[PET-MAD-S 1.6 (machine-learned potential)] monoclinic Al2AsB6P2Sb5 in Cm (remark: doubtful: the cell and its end members may not have kept one structure): energy of mixing from AlB3PAs3 and AlB3PSb3 in the Pm structure = -25.11 meV/atom
[optPBE-vdW] monoclinic AlAsB3PSb2 in Pm (remark: doubtful: it includes the strain energy of another functional's geometry): energy of mixing from AlB3PAs3 and AlB3PSb3 in the Pm structure = -44.82 meV/atom